Calculated properties

At the r²SCAN level, CaYNi4Si4 in Cmmm shows a B_0 of 131 GPa.
According to r²SCAN, Co8Ga7Ge5 in P3m1 has a B_0 of 163 GPa.
At the r²SCAN+U level, Rb2FeO4 in Pnma shows a B_0 of 29 GPa.
According to r²SCAN, YMn26Co27 in Pm-3m has a B_0 of 194 GPa.
According to r²SCAN+rVV10, BaMgSbCl in R-3m, no. 166 has a B_0 of 38 GPa.
According to r²SCAN+rVV10, NiTh2N3 in Immm has a B_0 of 210 GPa.
At the r²SCAN level, HgScAlSiO6 in C2 shows a B_0 of 111 GPa.
According to r²SCAN, Be9C3N2 in P2/m, no. 10 has a B_0 of 206 GPa.
According to r²SCAN, PtIn in C2/m, no. 12 has a B_0 of 138 GPa.
At the r²SCAN+rVV10 level, W19S36 in R3, no. 146 shows a B_0 of 59 GPa.
At the r²SCAN level, CoNiGaSnGe in P3m1, no. 156 shows a B_0 of 133 GPa.
According to r²SCAN+rVV10, CuHgTeI in Pna21, no. 33 has a B_0 of 29 GPa.
According to r²SCAN, SrTeI6 in R-3, no. 148 has a B_0 of 15 GPa.
At the PBEsol level, Rh2InBi2 in P-3m1, no. 164 shows a B_0 of 84 GPa.
According to r²SCAN, Ni7Pt4Te in P4/mmm, no. 123 has a B_0 of 197 GPa.
According to r²SCAN+U, K3WO5 in Pnma, no. 62 has a B_0 of 27 GPa.
According to r²SCAN, NbGeSb in Pnma, no. 62 has a B_0 of 130 GPa.
According to r²SCAN+rVV10, Ag16Cd7Mn2Sn7Te24S6I2 in Cm, no. 8 has a B_0 of 44 GPa.
At the r²SCAN level, Sr3Nb6Cl2F18 in P-3m1, no. 164 shows a B_0 of 37 GPa.
According to r²SCAN+rVV10, W2Te2SeS in P21 has a B_0 of 46 GPa.
At the r²SCAN level, Ti3Mn2Si3 in P63/mcm, no. 193 shows a B_0 of 149 GPa.
According to r²SCAN, Ga12Al11ReN24 in R3, no. 146 has a B_0 of 201 GPa.
According to r²SCAN+rVV10, Ba3PbSe4 in Pm-3m, no. 221 has a B_0 of 43 GPa.
According to r²SCAN, Er3Zr3RuPd2 in P-62m has a B_0 of 100 GPa.
According to r²SCAN, LiTi2O2N in P63/mmc, no. 194 has a B_0 of 161 GPa.
At the r²SCAN level, Sr3CdO4 in I-43m shows a B_0 of 102 GPa.
According to r²SCAN, KNbN2 in Pna21, no. 33 has a B_0 of 58 GPa.
At the r²SCAN level, WTc2Si in Fm-3m, no. 225 shows a B_0 of 304 GPa.
At the r²SCAN level, Ba3HfTi2N6 in P4/nmm, no. 129 shows a B_0 of 110 GPa.
According to r²SCAN, KSrPtRuO6 in P21/m has a B_0 of 50 GPa.
At the r²SCAN level, Gd3MgAlSi3O10N2 in I41/a, no. 88 shows a B_0 of 176 GPa.
According to r²SCAN+rVV10, Cs2HgSiTe4 in C2, no. 5 has a B_0 of 13 GPa.